Calculated properties

Q: What does WC give for orthorhombic plutonium cobalt silicide (PuCo₂Si₂) (space group Fmmm) (+2.25% uniaxial strain along [100])?
A: The net magnetic moment is 0.00 μB per atom.